Computed values

HSE06 predicts that the (11-20) face of ordered AlP0.4Sb0.6 (space group R3m) (4.2 Å film) has a theoretical band-gap energy of 2.42 eV.